Calculated properties

| crystal | method | nearest surface Si distance from adsorbate Rh [Å] | shortest Rh-Rh bond length at the adsorbate/surface interface [Å] | r(Rh–C) within the adsorbate [Å] | r(C–O) within the adsorbate [Å] |
|---|---|---|---|---|---|
| Rh(CO)/RhSi(011) (MnP-type, Si-terminated, axes b < a < c) | rev-vdW-DF2 | 2.27 | 2.73 | 1.86 | 1.16 |